{"compound": "C1 Hf1 N1 Zr1", "space_group": "P-3m1, #164", "system": "4/4 SL", "method": "PBEsol", "density of states within about 0.4 eV of the Fermi level [states/eV per atom]": 0.226}